Simulation summary

Within PBEsol+DMFT, ScNi4Zn in F-43m, #216 is found to have a calculated energy gap of 0.00 eV. Y6AlSn in P4/mmm, #123 (on the lattice of Sc6AlSn) was studied in DFT-r2SCAN, where its calculated energy gap equals 0.00 eV. Within DFT-HSE06, Ti2N2O in Cmc21 is found to have a calculated energy gap of 3.24 eV. Within PBEsol+DMFT, NiSe2 in P-3m1 (+2.4% biaxial strain in the (0001) plane) is found to have a calculated energy gap of 0.00 eV.